When a layer of adsorbed CH on the Al/Cu-terminated (101) facet of θ-CuAl2 (1.41 nm² surface supercell) is calculated with r2SCAN+rVV10//rev-vdW-DF2 (remark: not checked against measurements), the average formation energy per adsorbate with respect to CH4 and H2 gases, 0.7 adsorbates/nm² is 1.73 eV and the average formation energy per adsorbate with respect to CH4 and H2 gases, 2.1 adsorbates/nm² is 1.65 eV.
When an adlayer of Cp on Al-terminated Ni2Al3(10-11) (1.21 nm² cell) is calculated with RPBE//rev-vdW-DF2 (remark: not checked against measurements), the average formation energy per adsorbate with respect to CH4 and H2 gases, 0.8 adsorbates/nm² is 5.74 eV, the average formation energy per adsorbate with respect to CH4 and H2 gases, 1.7 adsorbates/nm² is 5.90 eV, the average formation energy per adsorbate with respect to CH4 and H2 gases, 2.5 adsorbates/nm² is 6.10 eV, the average formation energy per adsorbate with respect to CH4 and H2 gases, 3.3 adsorbates/nm² is 6.44 eV, the average formation energy per adsorbate with respect to CH4 and H2 gases, 4.1 adsorbates/nm² is 6.76 eV and the average formation energy per adsorbate with respect to CH4 and H2 gases, 5.0 adsorbates/nm² is 7.23 eV.